Computed values

compound & space group & case & functional & remark & result \\
\hline
YSc5S6 & C2/m & neutral vacant Sc site (site 1 of 3), 36-atom host supercell & hybrid DFT (HSE06) & - & density of states within about 0.4 eV of the Fermi level 0.401 states/eV per atom \\
PdAu9Ag2 & P4/mmm & Pt-on-Au substitution (site 3 of 4), 1 in every 36 substituted & hybrid DFT (HSE06) & - & density of states within about 0.4 eV of the Fermi level 0.221 states/eV per atom \\
Mn4Co3 & R-3 & neutral Mn-on-Co antisite, 28-atom cell & DFT (PBEsol) & doubtful & density of states within about 0.4 eV of the Fermi level 0.891 states/eV per atom; spin polarisation near the Fermi level 49.02 %; net spin moment of the cell 48.81 μB; largest spin moment on one atom 2.720 μB \\
TaRu3 & C2/m & - & DFT (r2SCAN) & - & density of states within about 0.4 eV of the Fermi level 0.987 states/eV per atom \\
B11 TiAu & P4/nmm & Mg-on-Au substitution, 1 in every 16 substituted & DFT (r2SCAN) & - & density of states within about 0.4 eV of the Fermi level 0.533 states/eV per atom \\
Ta2AlC MAX phase & P63/mmc & - & MS0 & - & density of states within about 0.4 eV of the Fermi level 0.300 states/eV per atom \\
Ca5Sn3H & Fmmm & neutral vacant Ca site (4-fold site), 36-atom host supercell & HISS & - & density of states within about 0.4 eV of the Fermi level 0.394 states/eV per atom \\
TaSi2 & P3112 & Nb-on-Si substitution, 1 in every 18 substituted & hybrid DFT (HSE06) & - & density of states within about 0.4 eV of the Fermi level 0.267 states/eV per atom \\